Computed values

We ran PBEsol on an interstitial carbon atom next to the lutetium vacancy in Al2Lu (Fd-3m) (remark: not checked against measurements; a host atom left its site as it relaxed) and found that its defect formation energy relative to the lowest-energy C site at the Al-rich limit where a native defect becomes spontaneous is 0.67 eV, its defect formation energy relative to the lowest-energy C site at the Lu-rich limit where a native defect becomes spontaneous is 2.71 eV and its relative formation energy of C (most stable site = 0) at chemical potentials midway between the two limits is 1.69 eV.